Simulation summary

- alpha-quartz SiO2 (P3221), N on O's site, charge +1, spin 1, about C1 symmetry, nucleus: O with 2 Si at 1.58 to 1.64 Å, 2.69 Å from the atom with the most spin: HSE (remark: HSE06, which gave the structure, may spread the hole too far) ¹⁷O Fermi contact term -0.65 MHz, ¹⁷O anisotropic hfi parameter (A∥ − a)/2 -2.52 MHz, nuclear quadrupole coupling constant of ¹⁷O -5.32 MHz, quadrupole asymmetry parameter 0.22, spin density integrated over the atom's Voronoi cell 0.028 electrons, p-orbital spin population in the atom's PAW sphere 0.026 electrons
- monoclinic hafnium(IV) oxide (No. 14), As_Hf, charge 0, spin 1/2, about C1 symmetry, nucleus: O with 3 Hf at 2.13 to 2.23 Å and 1 As at 2.28 Å, 2.28 Å from the atom with the most spin: DD-PBE0 on HSE06 geometries (remark: this charge is never the stable one) ¹⁷O Fermi contact term -40.6 MHz, ¹⁷O anisotropic hfi parameter (A∥ − a)/2 -20.5 MHz, nuclear quadrupole coupling constant of ¹⁷O -2.39 MHz, spin density integrated over the atom's Voronoi cell 0.129 electrons